Calculated properties

Crystal	Symmetry	Case	Method	Remark	Result
Au₅Ag	P6̄2m	-	DFT-r2SCAN	-	density of states N(E) averaged over approximately EF ± 0.2 eV 0.268 states/eV per atom
CrCo₃	Pm3̄m	-	rVV10+SOC	-	density of states N(E) averaged over approximately EF ± 0.2 eV 1.490 states/eV per atom
Fe2CoPd3	P2/m	-	PBEsol+SOC	-	density of states N(E) averaged over approximately EF ± 0.2 eV 0.959 states/eV per atom; maximum site-projected spin moment 2.989 μ_B; magnitude of the largest atomic orbital magnetic moment 0.113 μ_B
AuSbSe₂	R3̄m	on the lattice of AuIrSe2	DFT-PBEsol	-	density of states N(E) averaged over approximately EF ± 0.2 eV 0.106 states/eV per atom
Au₃BiS₄	I4̄2m	-	HISS	-	density of states N(E) averaged over approximately EF ± 0.2 eV 0.256 states/eV per atom
InGaTe₂	P4/mmm	at 3 GPa	DFT-PBEsol	-	density of states N(E) averaged over approximately EF ± 0.2 eV 0.428 states/eV per atom; ħω_p (directional average) 6.403 eV; ħω_p,ab 6.321 eV; intraband plasma energy for polarisation parallel to the c axis 6.563 eV; ρ × λ (directional average) 12.51 10⁻¹⁶ Ω m²; ρ0λ within the basal plane 12.75 10⁻¹⁶ Ω m²
CuO	P42/mmc	on the lattice of AgO	DFT-r2SCAN	-	density of states N(E) averaged over approximately EF ± 0.2 eV 0.627 states/eV per atom; Fermi-surface average of vF 2.698 10⁵ m/s; ħω_p (directional average) 3.042 eV; ħω_p,ab 2.578 eV; intraband plasma energy for polarisation parallel to the c axis 3.805 eV; ρ × λ (directional average) 15.84 10⁻¹⁶ Ω m²
LaPt3Al2	P6/mmm	+4.5% shear strain between [0001] and [11-20]	DFT-r2SCAN	-	density of states N(E) averaged over approximately EF ± 0.2 eV 0.306 states/eV per atom; ΔE vs. the undeformed cell 8.141 meV atom⁻¹; tangential stress 3.192 GPa
Nb₄AlSnC₂	P6̄m2	-	DFT-r2SCAN	-	density of states N(E) averaged over approximately EF ± 0.2 eV 0.432 states/eV per atom
PtNiCu₆	P4/mmm	-	AM05	-	density of states N(E) averaged over approximately EF ± 0.2 eV 0.526 states/eV per atom
Sc₃As₂	R3̄m	-	vdW-DF3-opt2	-	density of states N(E) averaged over approximately EF ± 0.2 eV 0.867 states/eV per atom
Ti₂NbV₂Fe	C2/m	-4.5% biaxial strain in the (100) plane, other dimensions held	r2SCAN+rVV10	doubtful: the average over energy may be far from the value at the Fermi level itself, and can even change the other way	density of states N(E) averaged over approximately EF ± 0.2 eV 0.742 states/eV per atom
Y₂ZnSb₄	P4̄m2	-	DFT-r2SCAN	-	density of states N(E) averaged over approximately EF ± 0.2 eV 0.310 states/eV per atom
Cu₂SiSe₃	Imm2	at 0.5 GPa	optB88-vdW	-	density of states N(E) averaged over approximately EF ± 0.2 eV 0.122 states/eV per atom
SbRh₃	Pm3̄m	-	AM05	-	density of states N(E) averaged over approximately EF ± 0.2 eV 0.622 states/eV per atom; Fermi-surface average of vF 3.169 10⁵ m/s
Mo₂PtRh	Cmmm	-	MS-PBEl	-	density of states N(E) averaged over approximately EF ± 0.2 eV 0.653 states/eV per atom; Fermi-surface average of vF 4.988 10⁵ m/s
Ge₃Si₂C	I4̄m2	at 5 GPa	DFT-r2SCAN	-	density of states N(E) averaged over approximately EF ± 0.2 eV 0.023 states/eV per atom
ZrTiAg	I4mm	-	r2SCAN+D3(BJ)	-	density of states N(E) averaged over approximately EF ± 0.2 eV 0.605 states/eV per atom; Fermi-surface average of vF 3.540 10⁵ m/s
Ti₅AgAl₄	P4/mmm	-	r2SCAN+rVV10	-	density of states N(E) averaged over approximately EF ± 0.2 eV 0.814 states/eV per atom
SrAg5Ga	I-4m2	-	HSE12s	-	density of states N(E) averaged over approximately EF ± 0.2 eV 0.292 states/eV per atom
Ag₂Pd₃Sn₂	R3m	on the lattice of Mg2Pd3Sn2	r2SCAN+D3(BJ)	-	density of states N(E) averaged over approximately EF ± 0.2 eV 0.296 states/eV per atom
Heusler HfPd₂Sn	-	+1.6% biaxial strain in the (001) plane, other dimensions held	DFT-r2SCAN	-	density of states N(E) averaged over approximately EF ± 0.2 eV 0.383 states/eV per atom; Fermi-surface average of vF 5.541 10⁵ m/s; ΔE vs. the undeformed cell 8.605 meV atom⁻¹; average of the two in-plane principal stresses (tension taken as positive) 4.706 GPa
AlLaAg2	R-3m	-	SCAN+rVV10	-	density of states N(E) averaged over approximately EF ± 0.2 eV 0.650 states/eV per atom; Fermi-surface average of vF 4.843 10⁵ m/s
TiMoN	P4/nmm	on the lattice of HfMoN	DFT-PBEsol	-	density of states N(E) averaged over approximately EF ± 0.2 eV 0.628 states/eV per atom